Task: estimate the r²SCAN result for ZrGe (space group Fm3̄m, No. 225).
Answer: total magnetic moment per atom 0.00 μ_B/atom

Task: estimate the r²SCAN result for BiBa₂ (space group I4/mmm, No. 139).
Answer: total magnetic moment per atom 0.00 μ_B/atom

Q: What does HSE06+D3 give for ordered Bi₂Se₀.₇₅S₂.₂₅ (space group P1̄, No. 2)?
A: The total magnetic moment per atom is 0.00 μ_B/atom.

Task: estimate the HSE06 result for cubic AlAs.
Answer: total magnetic moment per atom 0.00 μ_B/atom

Task: estimate the r²SCAN result for Mn31AuN32 (space group I4/mmm) (remark: the magnetic order is undecided).
Answer: total magnetic moment per atom 0.07 μ_B/atom

Task: estimate the r²SCAN result for ScTiSb (space group P4/nmm).
Answer: total magnetic moment per atom 0.00 μ_B/atom

Task: estimate the r²SCAN result for Mo₄N₃ (space group C2/m, No. 12).
Answer: total magnetic moment per atom 0.00 μ_B/atom

Q: What does r²SCAN give for Al₃Ir₂ (space group P3̄m1, No. 164)?
A: The total magnetic moment per atom is 0.00 μ_B/atom.